Simulation summary

HSE06 predicts that Pt on Zr's site in monoclinic ZrO2 (P21/c) (charge -3, spin 1/2, about C1 symmetry, nucleus: Pt with 4 O at 2.02 to 2.33 Å and 1 Zr at 2.79 Å, part of the defect and with the most spin) (remark: this charge is never the stable one) has a N↑ − N↓ in the atom's Voronoi cell of 0.642 electrons, a s contribution to the site's PAW-sphere spin magnetisation of 0.021 electrons, a local p-channel spin population (PAW-sphere projection) of 0.003 electrons and a d-projected spin magnetization within the atom's PAW sphere of 0.609 electrons.

PBEsol on HSE06 geometries gives Si on Ga's site next to Si on Ga's site in zinc-blende GaP (F-43m) (charge +1, spin 1/2, about C2v symmetry, nucleus: Si with 4 P at 2.28 to 2.31 Å, part of the defect and with the most spin, mean of 2 alike) a N↑ − N↓ in the atom's Voronoi cell of 0.138 electrons.

r2SCAN on HSE06 geometries gives calcium incorporated on the hafnium sublattice adjacent to zirconium incorporated on the hafnium sublattice in monoclinic HfO$_{2}$ (P2$_{1}$/c) (charge -1, spin 1/2, about C1 symmetry, nucleus: Hf with 7 O at 2.04 to 2.24 Å, 3.2 Å from the atom with the most spin) (remark: this charge is never the stable one) a N↑ − N↓ in the atom's Voronoi cell of -0.003 electrons.

r2SCAN on HSE06 geometries predicts that yttrium incorporated on the aluminum sublattice adjacent to a nitrogen-site vacancy in AlN (charge -2, spin 1/2, about Cs symmetry, nucleus: N with 4 Al at 1.86 to 1.99 Å, 3.53 Å from the atom with the most spin, mean of 2 alike) has a N↑ − N↓ in the atom's Voronoi cell of 0.069 electrons.

HSE06 predicts that nickel incorporated on the silicon sublattice in zinc-blende Si$_{0.5}$Ge$_{0.5}$ (an ordered alloy, charge +1, spin 1/2, about C3v symmetry, nucleus: Ge with 1 Ni at 2.31 Å and 3 Si at 2.41 Å, 2.31 Å from the atom with the most spin) (remark: sensitive to the k-mesh) has a N↑ − N↓ in the atom's Voronoi cell of 0.172 electrons, a s contribution to the site's PAW-sphere spin magnetisation of 0.021 electrons, a local p-channel spin population (PAW-sphere projection) of 0.083 electrons and a d-projected spin magnetization within the atom's PAW sphere of -0.001 electrons.

HSE06 gives S on C's site next to Ti on Si's site in 4H-SiC (P63mc) (4H polytype, charge +1, spin 1/2, on the quasi-cubic site of C and the quasi-cubic site of Si, about Cs symmetry, nucleus: Ti with 4 C at 1.97 to 2.40 Å, 1 S at 2.39 Å and 1 Si at 2.64 Å, part of the defect and with the most spin) (remark: not fully relaxed) a N↑ − N↓ in the atom's Voronoi cell of 0.747 electrons, a s contribution to the site's PAW-sphere spin magnetisation of 0.006 electrons, a local p-channel spin population (PAW-sphere projection) of 0.004 electrons and a d-projected spin magnetization within the atom's PAW sphere of 0.686 electrons.

PBEsol on HSE06 geometries predicts that fluorine incorporated on the oxygen sublattice adjacent to fluorine incorporated on the oxygen sublattice in rutile TiO$_{2}$ (P4$_{2}$/mnm) (charge +1, spin 1/2, about C1 symmetry, nucleus: Ti with 6 O at 2.01 to 2.04 Å, with the most spin) (remark: this charge is never the stable one) has a N↑ − N↓ in the atom's Voronoi cell of 0.376 electrons.

r2SCAN on HSE06 geometries gives carbon incorporated on the silicon sublattice adjacent to hafnium incorporated on the silicon sublattice in quartz (SiO$_{2}$) (P3$_{2}$21) (charge +1, spin 1/2, about C1 symmetry, nucleus: Si with 4 O at 1.61 to 1.62 Å, 3.94 Å from the atom with the most spin) a N↑ − N↓ in the atom's Voronoi cell of 0.000 electrons.

HSE06 predicts that F on O's site next to Si on Hf's site in HfZrO4 (Pc) (polar orthorhombic phase, Hf and Zr in alternate (001) planes, charge 0, spin 1/2, on the O site with 2 Hf and 1 Zr at a mean 2.11 Å, about C1 symmetry, nucleus: Si with 3 O at 1.68 to 1.72 Å, part of the defect and with the most spin) (remark: this charge is never the stable one) has a N↑ − N↓ in the atom's Voronoi cell of 0.598 electrons, a s contribution to the site's PAW-sphere spin magnetisation of 0.175 electrons, a local p-channel spin population (PAW-sphere projection) of 0.166 electrons and a d-projected spin magnetization within the atom's PAW sphere of 0.014 electrons.

PBEsol on HSE06 geometries gives F on O's site next to a vacancy of O in hexagonal La2O3 (P-3m1) (charge -1, spin 1, on the O site with 6 La at a mean 2.73 Å and the O site with 4 La at a mean 2.39 Å, about Cs symmetry, nucleus: La with 6 O at 2.41 to 3.04 Å, with the most spin) a N↑ − N↓ in the atom's Voronoi cell of 0.414 electrons.

DD-PBE0 on HSE06 geometries gives fluorine incorporated on the oxygen sublattice adjacent to a hydrogen interstitial in C-type Y$_{2}$O$_{3}$ (charge -1, spin 1/2, about C1 symmetry, nucleus: Y with 6 O at 2.25 to 2.37 Å, 3.74 Å from the atom with the most spin) a N↑ − N↓ in the atom's Voronoi cell of 0.129 electrons.

PBEsol on HSE06 geometries predicts that carbon incorporated on the silicon sublattice adjacent to magnesium incorporated on the silicon sublattice in beta-Si$_{3}$N$_{4}$ (charge -1, spin 1/2, about C1 symmetry, nucleus: Si with 4 N at 1.68 to 1.75 Å, 3.25 Å from the atom with the most spin) has a N↑ − N↓ in the atom's Voronoi cell of 0.007 electrons.

HSE06 gives titanium incorporated on the gallium sublattice adjacent to an oxygen self-interstitial in β-Ga$_{2}$O$_{3}$ (charge 0, spin 1/2, on the Ga site with 6 O at a mean 2.00 Å, about C1 symmetry, nucleus: Ti with 7 O at 1.92 to 2.22 Å, part of the defect, 1.93 Å from the atom with the most spin) (remark: this charge is never the stable one) a N↑ − N↓ in the atom's Voronoi cell of -0.027 electrons, a s contribution to the site's PAW-sphere spin magnetisation of -0.002 electrons, a local p-channel spin population (PAW-sphere projection) of -0.002 electrons and a d-projected spin magnetization within the atom's PAW sphere of -0.026 electrons.

HSE06 predicts that carbon incorporated on the phosphorus sublattice adjacent to a phosphorus-on-indium antisite in InP (charge 0, spin 1/2, about Cs symmetry, nucleus: In with 4 P at 2.56 to 2.58 Å, 2.58 Å from the atom with the most spin) has a N↑ − N↓ in the atom's Voronoi cell of 0.042 electrons, a s contribution to the site's PAW-sphere spin magnetisation of 0.009 electrons, a local p-channel spin population (PAW-sphere projection) of 0.017 electrons and a d-projected spin magnetization within the atom's PAW sphere of 0.007 electrons.

DD-PBE0 on HSE06 geometries predicts that a substitutional carbon atom adjacent to a substitutional sulfur atom in Ge (at the measured lattice, charge +1, spin 1/2, about C3v symmetry, nucleus: Ge with 1 C at 2.00 Å and 3 Ge at 2.46 to 2.50 Å, 2.0 Å from the atom with the most spin, mean of 3 alike) has a N↑ − N↓ in the atom's Voronoi cell of -0.002 electrons.